{"compound": "BaPtP", "space_group": "P2_13, no. 198", "method": "r2SCAN+rVV10, from the optical spectrum", "ħω_p (Drude) [eV]": 1.73}
{"compound": "KTlO", "space_group": "R3m, no. 160", "method": "r2SCAN+rVV10", "lowest optical phonon frequency ω_opt(Γ) [1/cm]": 90, "maximum zone-center phonon frequency with LO-TO splitting [1/cm]": 430, "lowest IR-active phonon frequency [1/cm]": 90, "birefringence Δn at zero frequency": 1.25}